Relaxed structures from a DFT study of an As vacancy near the interface of pseudomorphic In0.5Al0.5As on In0.5Ga0.5As(001)

They can include metastable forms and reference structures, such as a clean host or a free molecule. Learned potentials proposed many of the starting structures, and made any amorphous part.

A periodic cell (Al24As95Ga24In48, charge -3), relaxed in r2SCAN:
191
Lattice="11.8138 0 0 0 11.8138 0 0 0 35.1779" pbc="T T T"
As 4.302 1.47 0.696
As 10.209 1.47 0.695
As 1.594 4.442 0.693
As 7.501 4.442 0.694
As 4.302 7.377 0.697
As 10.208 7.376 0.696
As 1.594 10.349 0.694
As 7.502 10.349 0.693
In 5.901 0.005 2.178
In 11.807 0.006 2.179
Ga 2.946 2.963 2.162
Ga 8.854 2.961 2.164
In 5.901 5.912 2.179
In 11.808 5.912 2.179
Ga 2.946 8.869 2.166
Ga 8.853 8.869 2.163
As 1.577 1.506 3.632
As 7.485 1.502 3.636
As 4.296 4.439 3.636
As 10.205 4.438 3.638
As 1.577 7.41 3.637
As 7.484 7.41 3.634
As 4.297 10.347 3.638
As 10.202 10.346 3.635
Ga 2.933 0.027 5.103
Ga 8.842 0.022 5.107
In 5.889 2.974 5.128
In 11.797 2.973 5.13
Ga 2.936 5.93 5.107
Ga 8.842 5.931 5.104
In 5.889 8.879 5.129
In 11.794 8.883 5.128
As 4.284 1.499 6.577
As 10.193 1.495 6.577
As 1.568 4.473 6.577
As 7.473 4.476 6.573
As 4.284 7.404 6.578
As 10.191 7.404 6.576
As 1.559 10.392 6.57
As 7.474 10.379 6.577
Ga 8.831 2.992 8.046
Ga 2.916 8.907 8.039
In 5.875 0.032 8.076
In 11.782 0.038 8.088
Ga 2.924 2.99 8.056
In 5.878 5.941 8.08
In 11.786 5.943 8.077
Ga 8.831 8.896 8.054
As 1.555 1.541 9.527
As 7.463 1.536 9.508
As 4.272 4.466 9.524
As 10.182 4.462 9.513
As 7.46 7.444 9.522
As 1.552 7.458 9.507
As 4.262 10.372 9.511
As 10.179 10.365 9.524
Ga 2.906 0.045 11.006
Ga 8.808 0.049 10.996
In 5.865 2.991 11.022
In 11.778 3.019 11.036
Ga 2.907 5.978 10.988
Ga 8.827 5.957 10.994
In 5.851 8.912 11.02
In 11.775 8.909 11.039
As 10.184 1.507 12.445
As 7.458 4.496 12.448
As 4.256 1.523 12.463
As 1.531 4.56 12.457
As 4.257 7.432 12.471
As 10.169 7.423 12.471
As 1.555 10.397 12.478
As 7.418 10.421 12.452
Ga 8.824 3.002 13.915
Ga 2.881 3.05 13.902
Ga 8.792 8.934 13.917
In 5.811 0.04 14.001
In 11.767 0.052 13.988
In 5.864 5.964 13.958
In 11.781 6.021 14.033
Ga 2.902 8.909 13.992
As 7.461 1.542 15.364
As 1.547 1.608 15.353
As 4.255 4.49 15.39
As 10.177 4.46 15.389
As 7.446 7.457 15.398
As 10.144 10.362 15.374
As 1.495 7.551 15.518
As 4.189 10.415 15.473
Ga 8.879 0.106 16.863
In 11.693 2.921 16.926
In 5.898 3.027 16.853
Ga 8.826 5.947 16.854
Ga 2.882 5.973 16.874
In 5.834 8.925 16.898
Ga 2.732 0.106 16.974
In 11.779 9.172 17.104
As 4.358 1.511 18.27
As 1.586 4.409 18.305
As 7.505 4.456 18.311
As 10.206 7.387 18.279
As 7.529 10.348 18.293
As 10.36 1.269 18.434
As 4.229 7.445 18.371
In 1.311 10.807 18.956
Al 8.923 2.864 19.657
In 11.807 5.908 19.749
In 5.914 11.805 19.744
Al 2.958 2.884 19.763
In 5.884 5.924 19.768
Al 8.932 8.892 19.789
Al 2.892 8.882 19.976
As 1.577 1.192 20.944
As 10.434 10.451 20.979
As 7.557 1.442 21.201
As 10.239 4.347 21.186
As 4.317 4.382 21.223
As 7.561 7.351 21.215
As 1.592 7.283 21.334
As 4.435 10.28 21.31
In 0.073 2.742 22.476
Al 8.985 11.707 22.537
In 5.944 2.899 22.647
Al 8.904 5.841 22.642
In 11.747 8.89 22.592
Al 2.974 11.798 22.593
Al 2.963 5.803 22.713
In 6.015 8.8 22.735
As 4.329 1.426 24.128
As 10.247 1.413 24.086
As 1.593 4.271 24.095
As 7.537 4.388 24.135
As 4.331 7.324 24.149
As 10.239 7.335 24.127
As 1.628 10.295 24.096
As 7.62 10.316 24.143
Al 8.907 2.896 25.547
In 0.034 5.824 25.53
Al 2.977 2.885 25.583
In 5.936 5.858 25.597
Al 2.967 8.826 25.56
Al 8.911 8.809 25.593
In 0.034 11.767 25.55
In 5.952 11.762 25.554
As 1.619 7.329 27.036
As 1.62 1.426 27.073
As 7.541 1.442 27.051
As 4.32 4.378 27.068
As 10.234 4.383 27.053
As 7.534 7.351 27.076
As 4.33 10.297 27.051
As 10.254 10.297 27.072
In 0.022 2.917 28.515
In 5.936 2.91 28.515
Al 2.972 5.873 28.505
Al 8.886 5.867 28.51
In 0.034 8.81 28.512
In 5.924 8.829 28.52
Al 2.979 11.772 28.512
Al 8.888 11.779 28.506
As 4.321 1.442 30
As 10.225 1.445 30.001
As 1.616 4.41 29.998
As 7.525 4.406 29.998
As 10.228 7.349 29.999
As 4.315 7.351 29.999
As 1.623 10.306 29.999
As 7.524 10.319 29.997
Al 2.968 2.933 31.449
Al 8.875 8.838 31.449
Al 8.875 2.931 31.454
In 0.015 5.883 31.467
In 5.921 5.883 31.461
Al 2.969 8.836 31.457
In 0.017 11.786 31.459
In 5.923 11.79 31.467
As 1.607 1.47 32.933
As 7.514 1.472 32.938
As 4.31 4.411 32.937
As 10.216 4.41 32.939
As 1.606 7.378 32.94
As 7.513 7.378 32.934
As 4.311 10.317 32.94
As 10.217 10.317 32.936
In 0.005 2.942 34.411
In 5.911 2.945 34.413
Al 2.958 5.9 34.395
Al 8.864 5.9 34.394
In 0.004 8.851 34.414
In 5.912 8.85 34.414
Al 2.958 11.807 34.394
Al 8.866 11.806 34.394

A periodic cell (Al24As95Ga24In48, charge -2, net moment 1 μB), relaxed in r2SCAN:
191
Lattice="11.8138 0 0 0 11.8138 0 0 0 35.1779" pbc="T T T"
As 4.3 1.462 0.696
As 10.207 1.463 0.697
As 1.593 4.438 0.699
As 7.501 4.436 0.697
As 4.3 7.369 0.697
As 10.208 7.37 0.698
As 1.594 10.343 0.698
As 7.502 10.344 0.699
In 0.003 0.007 2.183
In 5.911 0.009 2.184
Ga 2.956 2.959 2.168
Ga 8.862 2.959 2.169
In 0.004 5.918 2.187
In 5.91 5.913 2.183
Ga 2.956 8.866 2.17
Ga 8.864 8.866 2.17
As 1.597 1.498 3.638
As 7.503 1.498 3.644
As 4.316 4.432 3.642
As 10.222 4.433 3.638
As 1.598 7.407 3.647
As 7.504 7.403 3.638
As 4.317 10.34 3.638
As 10.225 10.34 3.644
Ga 2.965 0.022 5.105
Ga 8.872 0.021 5.113
In 0.012 2.977 5.129
In 5.918 2.977 5.139
Ga 2.966 5.927 5.114
Ga 8.871 5.928 5.108
In 0.017 8.89 5.143
In 5.921 8.883 5.129
As 4.319 1.489 6.582
As 10.233 1.496 6.582
As 1.604 4.466 6.582
As 7.513 4.471 6.586
As 4.329 7.401 6.582
As 10.232 7.396 6.578
As 1.613 10.389 6.589
As 7.513 10.371 6.582
In 5.921 0.029 8.077
In 0.026 0.054 8.089
Ga 2.967 2.985 8.057
Ga 8.883 2.993 8.057
In 0.018 5.942 8.079
In 5.931 5.95 8.087
Ga 2.982 8.902 8.055
Ga 8.886 8.894 8.054
As 7.522 1.522 9.509
As 4.324 4.46 9.517
As 10.242 4.461 9.534
As 1.611 7.449 9.507
As 7.532 7.437 9.534
As 4.344 10.358 9.541
As 10.255 10.36 9.513
As 1.605 1.551 9.552
Ga 2.963 0.033 11.004
Ga 8.898 0.044 10.978
In 5.931 2.995 11.001
Ga 2.972 5.971 10.977
Ga 8.903 5.964 11.018
In 0.039 8.913 11.033
In 0.031 3.041 11.075
In 5.965 8.915 11.056
As 4.329 1.521 12.438
As 7.526 4.484 12.448
As 10.24 1.506 12.456
As 1.59 4.607 12.501
As 4.344 7.404 12.45
As 10.259 7.442 12.493
As 1.619 10.392 12.488
As 7.605 10.387 12.479
In 5.962 0.048 13.893
Ga 2.951 3.042 13.868
Ga 8.893 3.011 13.921
Ga 3.001 8.877 13.946
In 11.766 0 13.991
In 5.946 5.951 13.954
Ga 8.999 8.959 14.041
In 0.048 6.107 14.105
As 1.612 1.563 15.278
As 4.384 10.377 15.316
As 7.532 1.522 15.364
As 4.328 4.451 15.364
As 10.238 4.49 15.396
As 7.555 7.426 15.387
As 1.608 7.661 15.604
As 10.455 10.248 15.618
Ga 2.737 11.67 16.724
In 0.022 2.964 16.815
Ga 2.958 5.953 16.8
In 5.922 8.889 16.826
Ga 8.92 11.794 16.764
In 5.865 2.913 16.854
Ga 8.94 6.003 16.911
In 1.081 9.657 17.606
As 10.404 7.585 18.128
As 4.202 1.373 18.194
As 10.215 1.47 18.266
As 7.519 4.414 18.256
As 1.594 4.461 18.286
As 4.36 7.339 18.29
As 7.528 10.353 18.286
In 11.749 11.553 19.556
Al 2.914 2.88 19.671
Al 8.829 2.912 19.724
In 11.7 5.936 19.665
Al 2.792 8.668 19.678
Al 8.895 8.775 19.665
In 5.826 11.767 19.685
In 5.914 5.828 19.757
As 1.53 1.327 21.064
As 4.186 10.237 21.097
As 7.456 1.417 21.177
As 4.264 4.344 21.185
As 10.183 4.384 21.184
As 7.5 7.35 21.187
As 10.146 10.266 21.222
As 1.538 7.25 21.257
In 11.784 2.837 22.566
Al 8.831 5.857 22.641
In 5.83 8.807 22.59
Al 2.899 11.742 22.582
Al 8.802 11.755 22.644
In 5.875 2.891 22.651
Al 2.915 5.798 22.67
In 11.775 8.805 22.651
As 4.253 1.395 24.096
As 10.172 1.419 24.108
As 1.55 4.313 24.113
As 7.474 4.385 24.125
As 4.267 7.317 24.114
As 10.177 7.321 24.135
As 1.571 10.293 24.117
As 7.437 10.276 24.108
Al 2.919 2.873 25.571
Al 8.832 2.906 25.568
In 11.786 5.832 25.569
In 5.877 5.864 25.586
Al 2.921 8.807 25.564
Al 8.812 8.81 25.564
In 5.86 11.758 25.579
In 11.779 11.766 25.574
As 7.473 1.435 27.048
As 4.269 4.369 27.047
As 1.57 7.332 27.044
As 10.172 10.284 27.047
As 1.567 1.424 27.067
As 10.18 4.373 27.062
As 7.477 7.346 27.065
As 4.266 10.278 27.064
In 5.883 2.916 28.522
In 11.791 2.913 28.531
Al 2.93 5.862 28.504
Al 8.837 5.868 28.513
In 5.881 8.824 28.532
In 11.786 8.817 28.512
Al 2.925 11.766 28.519
Al 8.832 11.776 28.505
As 4.28 1.434 29.995
As 10.184 1.432 29.996
As 1.58 4.405 29.997
As 7.484 4.404 29.996
As 4.277 7.337 29.995
As 10.188 7.343 29.996
As 1.571 10.302 29.997
As 7.486 10.314 29.997
Al 2.938 2.928 31.454
Al 8.844 2.928 31.454
In 5.891 5.883 31.473
In 11.8 5.884 31.472
Al 2.935 8.831 31.454
Al 8.845 8.837 31.454
In 5.891 11.792 31.473
In 11.796 11.788 31.471
As 1.585 1.465 32.935
As 7.494 1.467 32.938
As 4.289 4.401 32.937
As 10.196 4.402 32.935
As 1.586 7.372 32.94
As 7.494 7.374 32.937
As 4.288 10.307 32.934
As 10.195 10.308 32.938
In 5.901 2.946 34.42
In 11.808 2.946 34.42
Al 2.947 5.896 34.398
Al 8.854 5.897 34.397
In 5.901 8.853 34.42
In 11.808 8.853 34.421
Al 2.947 11.803 34.396
Al 8.854 11.804 34.398

A periodic cell (Al24As95Ga24In48, charge -2, net moment 1 μB), relaxed in r2SCAN:
191
Lattice="11.8138 0 0 0 11.8138 0 0 0 35.1779" pbc="T T T"
As 4.302 1.471 0.695
As 10.209 1.471 0.696
As 1.594 4.444 0.694
As 7.502 4.443 0.695
As 4.301 7.379 0.697
As 10.208 7.377 0.696
As 1.594 10.351 0.695
As 7.501 10.35 0.694
In 5.903 0.008 2.179
In 11.809 0.008 2.179
Ga 2.948 2.964 2.163
Ga 8.855 2.963 2.166
In 5.902 5.915 2.178
In 11.81 5.915 2.179
Ga 2.948 8.871 2.166
Ga 8.855 8.87 2.164
As 1.582 1.505 3.635
As 7.49 1.501 3.639
As 4.301 4.439 3.638
As 10.209 4.439 3.64
As 1.582 7.41 3.64
As 7.489 7.408 3.637
As 4.301 10.348 3.641
As 10.208 10.346 3.638
Ga 2.94 0.028 5.105
Ga 8.85 0.021 5.107
In 5.897 2.976 5.128
In 11.805 2.974 5.128
Ga 2.943 5.93 5.107
Ga 8.849 5.93 5.106
In 5.897 8.881 5.127
In 11.803 8.885 5.13
As 4.294 1.499 6.581
As 10.205 1.494 6.58
As 1.578 4.471 6.58
As 7.483 4.472 6.58
As 4.296 7.404 6.581
As 10.201 7.403 6.58
As 1.572 10.39 6.579
As 7.485 10.375 6.579
Ga 8.845 2.988 8.047
Ga 2.935 8.906 8.042
In 5.889 0.032 8.072
In 11.794 0.039 8.089
Ga 2.937 2.991 8.056
In 5.891 5.942 8.078
In 11.799 5.943 8.073
Ga 8.843 8.894 8.055
As 1.573 1.538 9.534
As 7.48 1.527 9.514
As 4.286 4.468 9.529
As 10.2 4.458 9.518
As 7.476 7.439 9.529
As 1.567 7.456 9.508
As 4.289 10.368 9.521
As 10.191 10.364 9.53
Ga 2.932 0.044 11.002
Ga 8.824 0.042 11.002
In 5.885 2.989 11.012
In 11.798 3.017 11.035
Ga 2.925 5.984 10.985
Ga 8.844 5.95 10.992
In 5.883 8.913 11.031
In 11.793 8.909 11.03
As 4.288 1.517 12.464
As 10.205 1.5 12.451
As 7.476 4.487 12.45
As 1.555 4.561 12.46
As 4.274 7.439 12.479
As 10.191 7.42 12.469
As 1.575 10.395 12.473
As 7.453 10.41 12.488
Ga 2.915 3.048 13.885
Ga 8.841 2.99 13.908
In 5.885 5.963 13.944
Ga 8.839 8.918 13.939
In 5.825 0.032 14.015
In 11.799 0.052 13.979
In 11.794 6.014 14.02
Ga 2.927 8.928 13.988
As 1.579 1.611 15.338
As 7.501 1.518 15.376
As 4.289 4.479 15.382
As 10.188 4.46 15.383
As 7.46 7.452 15.401
As 10.227 10.34 15.411
As 1.536 7.532 15.508
As 4.179 10.433 15.503
In 5.927 3.013 16.84
Ga 8.829 5.933 16.842
Ga 8.914 0.065 16.856
In 11.733 2.938 16.882
Ga 2.912 5.951 16.857
In 5.845 8.933 16.88
Ga 2.72 0.138 17.019
In 0.011 9.052 17.142
As 4.369 1.53 18.275
As 1.596 4.415 18.297
As 7.538 4.429 18.313
As 4.237 7.442 18.342
As 10.189 7.358 18.31
As 7.536 10.348 18.291
As 10.419 1.261 18.394
In 0.994 11.093 18.984
Al 8.954 2.837 19.686
In 5.915 11.811 19.731
Al 2.974 2.911 19.754
In 5.897 5.917 19.758
In 11.803 5.881 19.756
Al 8.922 8.893 19.792
Al 2.819 8.868 19.87
As 1.595 1.248 20.986
As 10.421 10.444 20.992
As 7.55 1.439 21.199
As 10.23 4.346 21.198
As 4.319 4.401 21.219
As 7.541 7.366 21.209
As 4.343 10.293 21.219
As 1.567 7.311 21.301
In 0.045 2.76 22.519
Al 8.968 11.715 22.547
In 5.94 2.909 22.649
Al 8.883 5.853 22.643
In 11.736 8.893 22.613
Al 2.962 11.796 22.608
Al 2.958 5.834 22.693
In 5.941 8.813 22.682
As 4.324 1.429 24.116
As 10.23 1.407 24.097
As 1.59 4.299 24.081
As 7.527 4.397 24.133
As 4.312 7.337 24.142
As 10.223 7.337 24.123
As 1.615 10.302 24.101
As 7.57 10.312 24.102
In 0.021 5.832 25.538
Al 2.969 2.896 25.573
Al 8.893 2.904 25.554
In 5.923 5.87 25.596
Al 2.954 8.834 25.567
Al 8.877 8.816 25.573
In 0.024 11.77 25.569
In 5.942 11.767 25.559
As 7.528 1.448 27.048
As 10.225 4.387 27.05
As 1.606 7.337 27.034
As 4.321 10.302 27.049
As 1.613 1.441 27.065
As 4.31 4.385 27.057
As 7.52 7.361 27.068
As 10.227 10.296 27.056
In 0.013 2.923 28.521
In 5.923 2.918 28.517
Al 2.961 5.877 28.504
Al 8.875 5.874 28.507
In 0.013 8.816 28.511
In 5.913 8.835 28.526
Al 2.97 11.781 28.51
Al 8.876 11.783 28.505
As 4.312 1.446 29.996
As 10.217 1.446 29.995
As 1.608 4.416 29.996
As 7.516 4.413 29.992
As 4.306 7.353 29.994
As 10.217 7.351 29.996
As 1.61 10.312 29.988
As 7.516 10.324 29.995
Al 8.867 8.843 31.45
Al 2.962 2.937 31.45
Al 8.867 2.935 31.451
In 0.007 5.888 31.469
In 5.914 5.888 31.463
Al 2.959 8.841 31.452
In 0.01 11.79 31.461
In 5.915 11.796 31.469
As 1.603 1.473 32.931
As 7.51 1.476 32.936
As 4.306 4.413 32.935
As 10.211 4.412 32.936
As 1.602 7.382 32.937
As 7.508 7.381 32.933
As 4.305 10.319 32.935
As 10.213 10.319 32.934
In 0.002 2.946 34.413
In 5.909 2.949 34.414
Al 2.955 5.903 34.395
Al 8.861 5.902 34.394
In 0.001 8.855 34.415
In 5.908 8.854 34.414
Al 2.955 11.81 34.394
Al 8.863 11.809 34.394

A periodic cell (Al24As95Ga24In48, charge -1), relaxed in r2SCAN:
191
Lattice="11.8138 0 0 0 11.8138 0 0 0 35.1779" pbc="T T T"
As 4.302 1.467 0.698
As 10.208 1.467 0.698
As 1.595 4.442 0.701
As 7.502 4.44 0.699
As 4.301 7.374 0.698
As 10.209 7.374 0.7
As 1.596 10.347 0.7
As 7.504 10.348 0.701
In 0.003 0.012 2.18
In 5.912 0.013 2.182
Ga 2.957 2.964 2.167
Ga 8.863 2.962 2.168
In 0.005 5.921 2.185
In 5.91 5.917 2.181
Ga 2.957 8.869 2.168
Ga 8.866 8.87 2.17
As 1.597 1.501 3.636
As 7.504 1.501 3.643
As 4.316 4.438 3.641
As 10.223 4.437 3.637
As 1.599 7.41 3.646
As 7.504 7.406 3.637
As 4.317 10.345 3.636
As 10.226 10.346 3.642
Ga 2.965 0.027 5.098
Ga 8.873 0.024 5.108
In 0.012 2.98 5.122
In 5.918 2.981 5.13
Ga 2.966 5.932 5.109
Ga 8.871 5.93 5.101
In 0.018 8.895 5.134
In 5.921 8.886 5.121
As 4.319 1.495 6.576
As 10.234 1.499 6.578
As 1.604 4.468 6.578
As 7.513 4.473 6.582
As 4.328 7.407 6.579
As 10.23 7.404 6.57
As 1.615 10.392 6.585
As 7.513 10.373 6.577
Ga 2.967 2.988 8.046
Ga 8.882 2.993 8.045
Ga 2.984 8.909 8.047
Ga 8.883 8.895 8.042
In 5.92 0.034 8.061
In 0.029 0.057 8.076
In 0.017 5.95 8.06
In 5.929 5.953 8.073
As 7.519 1.522 9.502
As 1.608 1.552 9.546
As 4.324 4.463 9.508
As 10.238 4.472 9.518
As 7.528 7.44 9.527
As 1.609 7.453 9.496
As 4.348 10.366 9.537
As 10.254 10.363 9.503
Ga 2.972 0.042 10.993
Ga 8.896 0.043 10.959
In 5.93 2.998 10.985
In 0.032 3.055 11.043
Ga 2.97 5.974 10.954
Ga 8.893 5.96 10.999
In 0.036 8.916 11.012
In 5.967 8.92 11.044
As 4.334 1.53 12.439
As 10.222 1.535 12.423
As 7.517 4.487 12.444
As 4.342 7.404 12.434
As 1.594 4.607 12.483
As 10.264 7.43 12.475
As 1.623 10.391 12.47
As 7.61 10.388 12.48
In 5.968 0.056 13.887
In 11.798 0.07 13.909
Ga 8.881 3.016 13.913
Ga 2.957 3.061 13.856
In 5.935 5.955 13.94
Ga 3.004 8.872 13.917
Ga 8.977 8.911 14.005
In 0.035 6.076 14.077
As 1.618 1.586 15.266
As 4.386 10.366 15.291
As 7.526 1.531 15.374
As 4.32 4.474 15.377
As 10.232 4.477 15.399
As 7.543 7.418 15.394
As 10.396 10.357 15.509
As 1.599 7.633 15.565
Ga 2.69 11.611 16.658
Ga 8.911 0.031 16.802
In 0.007 2.943 16.816
Ga 2.918 5.944 16.816
In 5.931 8.921 16.814
In 5.834 2.902 16.856
Ga 8.924 5.982 16.901
In 0.69 9.707 17.209
As 10.379 7.58 18.123
As 4.161 1.331 18.171
As 10.289 1.408 18.321
As 1.585 4.44 18.29
As 7.505 4.399 18.261
As 4.31 7.401 18.28
As 7.54 10.356 18.288
In 11.698 5.931 19.641
In 0.033 11.393 19.575
Al 2.91 2.85 19.671
Al 8.856 2.9 19.73
Al 8.892 8.778 19.684
In 5.851 11.805 19.661
In 5.891 5.838 19.754
Al 3.013 8.61 19.959
As 1.53 1.294 21.062
As 7.462 1.432 21.183
As 4.252 4.34 21.174
As 10.197 4.391 21.181
As 7.495 7.342 21.183
As 4.273 10.303 21.182
As 10.138 10.26 21.24
As 1.501 7.26 21.276
In 11.788 2.826 22.563
Al 8.834 5.853 22.646
Al 2.895 11.77 22.634
In 5.876 2.907 22.657
Al 2.919 5.793 22.678
In 5.887 8.793 22.657
In 11.752 8.825 22.705
Al 8.806 11.767 22.654
As 4.266 1.414 24.115
As 10.176 1.425 24.114
As 1.547 4.312 24.107
As 7.477 4.391 24.129
As 4.268 7.313 24.12
As 1.574 10.3 24.138
As 7.46 10.296 24.139
As 10.17 7.311 24.152
Al 2.923 2.887 25.585
Al 8.835 2.911 25.578
In 11.789 5.826 25.585
In 5.882 5.863 25.604
Al 2.926 8.807 25.581
Al 8.823 8.812 25.59
In 5.862 11.768 25.606
In 11.778 11.777 25.597
As 1.572 7.333 27.05
As 1.571 1.436 27.074
As 7.479 1.444 27.058
As 4.273 4.374 27.058
As 10.181 4.373 27.071
As 7.477 7.351 27.075
As 4.268 10.28 27.072
As 10.18 10.288 27.062
In 5.886 2.921 28.538
In 11.793 2.918 28.547
Al 2.932 5.868 28.517
Al 8.84 5.871 28.524
In 5.883 8.829 28.549
In 11.793 8.819 28.528
Al 2.926 11.772 28.528
Al 8.836 11.781 28.518
As 4.282 1.437 30
As 10.187 1.435 30.004
As 1.582 4.411 30.004
As 7.487 4.41 30.004
As 4.279 7.341 30.003
As 10.191 7.345 30.001
As 1.576 10.308 30.003
As 7.489 10.32 30.004
Al 2.941 2.932 31.46
Al 8.846 2.932 31.462
In 5.893 5.887 31.483
In 11.801 5.889 31.482
Al 2.938 8.836 31.462
Al 8.848 8.841 31.46
In 5.893 11.796 31.483
In 11.799 11.791 31.482
As 1.588 1.47 32.94
As 7.495 1.472 32.942
As 4.29 4.404 32.941
As 10.198 4.406 32.94
As 1.588 7.377 32.944
As 7.496 7.379 32.941
As 4.291 10.312 32.94
As 10.197 10.311 32.942
In 5.902 2.95 34.424
In 11.81 2.95 34.423
Al 2.949 5.901 34.401
Al 8.856 5.902 34.401
In 5.903 8.857 34.424
In 11.809 8.856 34.425
Al 2.949 11.808 34.4
Al 8.855 11.808 34.401

A periodic cell (Al24As95Ga24In48, charge -1), relaxed in r2SCAN:
191
Lattice="11.8138 0 0 0 11.8138 0 0 0 35.1779" pbc="T T T"
As 4.298 1.467 0.698
As 10.206 1.467 0.696
As 1.591 4.437 0.695
As 7.499 4.438 0.695
As 4.299 7.374 0.697
As 10.205 7.373 0.698
As 1.592 10.345 0.695
As 7.499 10.345 0.694
In 5.899 0.002 2.174
In 11.806 0.002 2.173
Ga 2.944 2.958 2.161
Ga 8.852 2.958 2.161
In 5.899 5.909 2.174
In 11.806 5.909 2.174
Ga 2.944 8.865 2.162
Ga 8.85 8.865 2.161
As 1.577 1.497 3.632
As 7.484 1.497 3.634
As 4.295 4.437 3.635
As 10.203 4.436 3.636
As 1.576 7.405 3.635
As 7.483 7.404 3.633
As 4.295 10.344 3.636
As 10.201 10.344 3.633
Ga 2.934 0.021 5.096
Ga 8.843 0.019 5.097
In 5.889 2.971 5.114
In 11.797 2.969 5.115
Ga 2.936 5.926 5.096
Ga 8.842 5.927 5.096
In 5.888 8.876 5.115
In 11.793 8.879 5.114
As 4.285 1.497 6.571
As 10.194 1.494 6.572
As 1.569 4.465 6.569
As 7.474 4.468 6.569
As 4.285 7.403 6.573
As 10.192 7.403 6.572
As 1.561 10.38 6.569
As 7.475 10.372 6.569
Ga 2.927 2.988 8.036
Ga 8.836 2.989 8.031
Ga 2.918 8.898 8.027
Ga 8.83 8.892 8.037
In 5.88 0.03 8.051
In 11.787 0.037 8.066
In 5.882 5.939 8.057
In 11.788 5.937 8.052
As 1.557 1.541 9.518
As 7.467 1.529 9.498
As 4.278 4.462 9.511
As 10.186 4.464 9.506
As 1.557 7.437 9.503
As 7.466 7.434 9.513
As 4.267 10.374 9.498
As 10.184 10.365 9.511
Ga 2.916 0.05 10.971
Ga 8.823 0.052 10.965
In 5.88 2.999 10.992
In 11.783 3.023 11.01
Ga 2.919 5.962 10.968
Ga 8.833 5.953 10.977
In 5.851 8.905 10.982
In 11.768 8.89 11.002
As 4.268 1.53 12.444
As 10.183 1.522 12.433
As 7.468 4.49 12.442
As 1.558 10.387 12.434
As 7.445 10.394 12.418
As 1.531 4.558 12.461
As 4.273 7.419 12.453
As 10.174 7.415 12.467
In 11.739 0.003 13.91
In 5.892 0.069 13.911
Ga 8.834 3.013 13.907
Ga 2.917 3.074 13.868
In 5.879 5.957 13.939
Ga 2.865 8.872 13.91
Ga 8.8 8.918 13.906
In 11.787 6.034 14.033
As 1.495 1.612 15.296
As 7.471 1.549 15.372
As 10.202 4.449 15.394
As 4.251 4.511 15.395
As 7.456 7.442 15.398
As 4.295 10.329 15.358
As 10.143 10.363 15.361
As 1.496 7.587 15.516
Ga 3.175 0.344 16.477
Ga 8.9 0.108 16.84
In 5.895 3.041 16.832
Ga 8.864 5.961 16.848
Ga 2.882 6.016 16.865
In 5.873 8.886 16.938
In 11.697 2.933 16.965
In 0.082 9.347 17.089
As 10.293 7.445 18.229
As 4.329 1.458 18.296
As 1.586 4.441 18.293
As 7.496 4.473 18.317
As 7.561 10.347 18.284
As 10.362 1.263 18.443
As 4.173 7.505 18.395
In 0.782 10.804 19.565
Al 2.905 2.908 19.744
Al 8.919 2.877 19.664
Al 8.921 8.823 19.742
In 5.846 5.946 19.767
In 11.793 5.921 19.754
In 5.947 11.748 19.766
Al 2.819 8.956 20.027
As 1.574 1.26 21.019
As 10.367 10.304 21.094
As 7.549 1.453 21.188
As 4.316 4.353 21.2
As 10.225 4.363 21.181
As 7.546 7.346 21.205
As 1.595 7.266 21.337
As 4.417 10.302 21.321
In 0.047 2.806 22.536
Al 2.98 0.001 22.639
Al 8.883 5.837 22.65
Al 8.975 11.764 22.572
In 5.94 2.898 22.668
Al 2.976 5.786 22.712
In 6.006 8.799 22.738
In 11.78 8.799 22.711
As 4.334 1.431 24.148
As 10.255 1.424 24.106
As 1.602 4.291 24.116
As 7.527 4.389 24.14
As 4.333 7.316 24.14
As 1.63 10.303 24.114
As 7.623 10.321 24.124
As 10.209 7.294 24.168
Al 2.975 2.889 25.608
Al 8.894 2.901 25.569
In 0.032 5.814 25.582
In 5.931 5.86 25.619
Al 2.974 8.819 25.572
Al 8.899 8.814 25.61
In 0.033 11.764 25.587
In 5.959 11.759 25.576
As 1.62 7.336 27.044
As 1.617 1.43 27.083
As 7.537 1.443 27.06
As 4.319 4.378 27.077
As 10.228 4.369 27.07
As 7.526 7.356 27.081
As 4.336 10.288 27.051
As 10.246 10.293 27.078
In 0.017 2.909 28.546
In 5.93 2.91 28.536
Al 2.968 5.873 28.519
Al 8.881 5.867 28.521
In 0.03 8.81 28.533
In 5.919 8.825 28.544
Al 2.981 11.767 28.518
Al 8.883 11.777 28.521
As 4.317 1.436 30.002
As 10.22 1.436 30.011
As 1.612 4.411 30.003
As 7.521 4.408 30.003
As 4.31 7.346 30.006
As 10.225 7.345 30.002
As 1.622 10.307 30.001
As 7.521 10.319 30.003
Al 2.965 2.929 31.456
Al 8.87 2.929 31.462
In 0.01 5.881 31.479
In 5.917 5.88 31.475
Al 2.965 8.834 31.465
Al 8.872 8.836 31.456
In 0.016 11.781 31.472
In 5.919 11.788 31.479
As 1.605 1.468 32.936
As 7.51 1.47 32.942
As 4.306 4.406 32.94
As 10.213 4.407 32.942
As 1.603 7.375 32.943
As 7.511 7.376 32.937
As 4.307 10.313 32.943
As 10.214 10.312 32.939
In 0.002 2.939 34.414
In 5.907 2.942 34.418
Al 2.955 5.896 34.398
Al 8.861 5.897 34.397
In 0 8.847 34.418
In 5.909 8.847 34.416
Al 2.955 11.804 34.397
Al 8.863 11.803 34.396
